First-principles data

When the reaction CH3* + H* → CH4(g) (recombinative desorption) at two bonded surface atoms (In-CH3 and P-H) on otherwise bare InP(110) (lateral cell area of 1.47 nm²) is calculated with r²SCAN+rVV10, the transition-state interatomic distance of the C–H bond made in the reaction is 1.60 Å, the TS bond length of the In–C bond that is cleaved is 2.34 Å, the TS bond length of the P–H bond that is cleaved is 1.70 Å and the lower bound on the imaginary vibrational wavenumber of the transition state is 1244 cm-1.